Within DFT (r2SCAN), the Σ13 (001) twist grain boundary in fcc Ir (remark: this method missed its lab check) is found to have a grain boundary energy of 1.387 J/m^2 and a grain-boundary free volume per unit area of 0.26 Å.
the Σ3 (112)[1-10] symmetric tilt grain boundary in diamond-cubic Ge was studied in DFT-PBEsol (remark: not checked against measurements), where its grain boundary energy equals 0.314 J/m^2.
Within RPBE, the asymmetric 27.8° grain boundary (2 -8 7)/(-10 4 1) (Σ13) in fcc Cu (remark: not checked against measurements; sensitive to the k-points) is found to have a grain boundary energy of 0.67 J/m^2.
the asymmetric 47° grain boundary (-3 7 -6)/(-3 1 -6) in C11b WSi2 was studied in DFT (r2SCAN) (remark: not checked against measurements; a lower structure may exist), where its grain boundary energy equals 2.27 J/m^2.
the (0001) twin boundary in WC-type TaN was studied in DFT-PBEsol (remark: not checked against measurements), where its grain boundary energy equals 0.285 J/m^2.
the Σ5 (001) twist grain boundary in rock-salt HfN was studied in RPBE (remark: not checked against measurements), where its grain boundary energy equals 1.786 J/m^2.
Within DFT-PBEsol, the Σ11 (332)[1-10] symmetric tilt grain boundary in bcc Fe (remark: the same calculation in r2SCAN missed its lab check; the boundary has opposed moments) is found to have a grain boundary energy of 1.560 J/m^2.
Within DFT-PBEsol, the asymmetric 35.4° grain boundary (1 -4 1)/(-11 -4 5) (Σ27) in bcc W (remark: not checked against measurements) is found to have a grain boundary energy of 2.71 J/m^2.
the Σ29 (423)[11-2] symmetric tilt grain boundary in fluorite NiSi2 was studied in DFT-PBEsol (remark: not checked against measurements), where its grain boundary energy equals 1.023 J/m^2.
the Mo grain boundary (bcc, Σ25, symmetric tilt, rotation axis [001], plane (430)) was studied in RPBE (remark: the same calculation in r2SCAN missed its lab check), where its grain boundary energy equals 1.500 J/m^2.
the (110) twin boundary of NiSi with the MnP structure was studied in DFT (r2SCAN) (remark: not checked against measurements), where its grain boundary energy equals 0.647 J/m^2 and its interface excess volume per area equals -0.05 Å.
the Σ75 (7-51)[11-2] symmetric tilt grain boundary in diamond-cubic C was studied in DFT-PBEsol (remark: not checked against measurements), where its grain boundary energy equals 2.937 J/m^2.